[r²SCAN] TiSSe, two-dimensional crystal (remark: doubtful): work function φ = 5.45 eV
[PBE] LuNbSe₄, two-dimensional crystal: work function φ = 5.68 eV
[LDA] molybdenum(IV) telluride (MoTe₂), two-dimensional crystal, +2% in-plane uniaxial strain perpendicular to the shortest lattice vector: work function φ = 4.82 eV
[r²SCAN] AuGaSSe, two-dimensional crystal (remark: doubtful): work function φ = 4.77 eV
[PBEsol] GeSc₂S₂Te₂, two-dimensional crystal, biaxial in-plane strain ε = -1% (remark: doubtful): work function φ = 5.47 eV
[LDA] zirconium(I) chloride (ZrCl), two-dimensional crystal, biaxial in-plane strain ε = +0.8%: work function φ = 4.04 eV
[PBEsol] AlTaSe2Te2, sheet (remark: doubtful): work function φ = 4.82 eV
[PBE] MoReSe₄, two-dimensional crystal: work function φ = 4.30 eV